Calculated properties

ωB97X-D3(BJ) gives the gas-phase proton-transfer reaction Si(OCH3)4 + HI → SiI(OCH3)3 + CH3OH a reaction entropy at 298 K and 1 bar of 17.0 J/(mol K) and a zero-point contribution to the reaction enthalpy of 11.3 kJ/mol.
r²SCAN with HSE06 band edges gives the point defect Pd_Zn in sphalerite zinc selenide (in the growth that favours it most, with chemical potentials relative to the elements of -0.58 eV for Pd and -1.5 eV for Zn) (remark: not checked against measurements) a formation energy with Fermi level at valence band top (charge +1) of 1.06 eV, a formation energy with Fermi level at valence band top (charge 0) of 1.55 eV, a formation energy with Fermi level at valence band top (charge -1) of 2.99 eV, a formation energy with Fermi level at valence band top (charge -2) of 5.44 eV and a formation energy with Fermi level in mid gap of 1.55 eV.
r²SCAN+rVV10 predicts that Si(111)-(2×2) adatom/rest-atom model + 3.9 HBr/nm² (adsorbed on the bare surface) (1.53 nm² cell) (remark: a rebuilt layer, which a real surface needn't reach; from a provisional projection) has a mean H-Si ICOHP (added H bonded to 1 Si) of -6.07 eV and a mean H-Si bond order ICOBI (added H bonded to 1 Si) of 0.94.
r²SCAN+rVV10 gives a Cl atom (bonded to Mo) of intact adsorbed MoO2Cl2 on monoclinic HfO2(001) after amination, with bridge-bonded NH2 at 3.8 nm⁻² and bridge-bonded OH at 3.8 nm⁻² (coverage 0.95 per nm²) (remark: the surface is metastable, as it has a lower form) a bond length Cl-Mo of 2.29 Å and a height above the adsorbate-free surface's top heavy atom of 3.2 Å.
LAK on r²SCAN geometries gives a Zn atom (bonded to 4 O; to 3 O without the defect; 3.96 Å from the defect) at an O vacancy (charge 0; the missing O was bonded to 1 In and 3 Zn; nearest metals Zn at 1.7 Å, In at 2.4 Å, Zn at 2.4 Å, Zn at 2.7 Å and Zn at 3.0 Å) in amorphous indium-zinc oxide (1:2 In:Zn) (remark: such values missed their lab check; a learned potential made the glass) a quadrupole coupling C_Q of ⁶⁷Zn of 19.5 MHz.
r²SCAN gives an O atom (bonded to 1 In and 2 Ga; 2.72 Å from the defect) at an O vacancy holding one H (charge -1; as H on metal; the missing O was bonded to 2 In and 1 Ga; nearest metals In at 1.9 Å, In at 2.1 Å, Ga at 2.4 Å, Ga at 3.3 Å and Ga at 3.4 Å) in amorphous multicomponent oxide with In, Ga and Zn cations in a mole ratio of 3:2:1 (remark: such values missed their lab check; a learned potential made the glass; it may ionize in a larger cell; metals trap two of the electrons, and in HSE06 such forms are almost never as stable as charge +1) a quadrupole coupling C_Q of ¹⁷O of 5.39 MHz and a field-gradient asymmetry η of 0.41.
LDA on PBEsol geometries gives randomly distributed Ta_Zr substitutional defects in zirconium nitride (Fm-3m, no. 225) (12.0 per 100 lattice sites, or 24% of the Zr sites) a density of states at the Fermi level of 0.35 states/(eV atom).
TASK predicts that C on O's site with added H near the interface of amorphous Al2O3 on bixbyite In2O3(001) (2.5 Å into the bixbyite In2O3 from interface 1) (remark: one site in one model; shallow levels aren't counted; the passivant doesn't stay bonded at the defect; includes a wider rearrangement of the stack; its depth differs with its charge) has a stable charge with the Fermi level at the VBM of bixbyite In2O3 of 7 e and a stable charge with the Fermi level at the CBM of bixbyite In2O3 of -1 e.
r²SCAN+rVV10 predicts that a wurtzite Al0.67Sc0.33N(0001) capacitor with short-circuited Mo(110) electrodes (8 cation planes thick, ordered alloy with zigzag chains of the rarer cation, bcc Mo strained to fit the film, abrupt single-domain model, with 1/3 H added for each outermost cation at its top interface, polarized away from the top interface, planes counted from the interface that the polarization points away from) (remark: not checked against measurements) has a mean cation Bader charge in cation plane 7 of 2.22 e and a mean cation Bader charge in cation plane 8 of 2.04 e.
DD-r²SCAN gives the (Vac_O–Si_Hf) defect complex in HZO (Pc, no. 7) (on the O site with 2 Hf + 2 Zr neighbours at a mean 2.19 Å, net spin 1 μB at charge +1 and 0 μB at charge 0, in a metastable form at charge 0) (remark: one charge is never the lowest (negative U); such barriers missed their lab check, and real ones can be far lower) a classical capture barrier from the configuration-coordinate curves (electron capture at charge +1) of 0.25 eV and a Marcus capture barrier (electron capture at charge +1) of 0.18 eV.
harmonic transition-state theory on r²SCAN+rVV10//rev-vdW-DF2 predicts that the reaction Ru(CH2CHCH2)2(cod)* → Ru(CH2CHCH2)2* + cod* on Ru(0001) precovered with 7.5 O per nm² (1.59 nm² cell, cod: 1,5-cyclooctadiene) (remark: the same calculation in rev-vdW-DF2 missed its lab check on clean surfaces' barriers; may be too fast, as any rise to the separated fragments isn't counted) has a log10 of the forward rate constant in s⁻¹ (200 °C) of -3.9, a log10 of the forward rate constant in s⁻¹ (300 °C) of -0.9, a log10 of the forward rate constant in s⁻¹ (400 °C) of 1.2 and a log10 of the reaction probability per collision from the gas (300 °C, if the layer doesn't block it) of -2.0.
ωB97M-V/SMD//B3LYP-D4 predicts that the third transition state in the aqueous cleavage of the Si-H bond of Si(SiH3)2F-H (a cluster model of silicon) by water (helped by H3PO4) (3 further explicit waters, etchant at 1 mol/L, associative path; at this point: Si-H breaks and H transfer) has a Si-H Wiberg bond order (bond to the leaving group) of 0.40, an intrinsic atomic orbital charge on the central Si of 0.98 e and an intrinsic atomic orbital charge on the leaving H of -0.30 e.